Simulation summary

| crystal | space group | system | functional | remark | vertical emission energy if radiative (hole capture at charge -2) [eV] |
|---|---|---|---|---|---|
| monoclinic hafnium dioxide | P21/c, monoclinic | oxygen monovacancy adjacent to indium substituting for hafnium (V_O–In_Hf), O sublattice position coordinated by 3 Hf atoms, mean separation 2.08 Å, total spin magnetization 0 μB (charge state -1), 1 μB (charge state -2) | DD-r2SCAN | the host also self-traps holes; such values missed their lab check | 5.04 |